Crystal; Space group; Functional; Result
Fe2Co; C2/m; r²SCAN; "plasma frequency 6.45 eV; rms Fermi velocity 7.25 ×10⁵ m/s; resistivity times mean free path 10.2 ×10⁻¹⁶ Ω m²; lowest plasma frequency 6.38 eV; highest plasma frequency 6.57 eV; resistivity times mean free path along best axis 10.0 ×10⁻¹⁶ Ω m²"
Nd2ONBr; P3m1; r²SCAN; "mean Bader basin volume (Nd) 18.9 Å³; mean Bader basin volume (O) 15.0 Å³; mean Bader basin volume (N) 18.3 Å³; mean Bader basin volume (Br) 33.8 Å³"
SrAg2SiSe3S; P1; r²SCAN+rVV10 shifted to the HSE06 gap; "refractive index at 589 nm (at 48° from b) 2.60; refractive index at 589 nm (at 53° from c) 2.80; refractive index at 589 nm (at 55° from c) 2.87"
Mg3Rh5; Cmmm; r²SCAN; "mean Bader charge (Mg) 1.59 e; mean Bader charge (Rh) -0.96 e"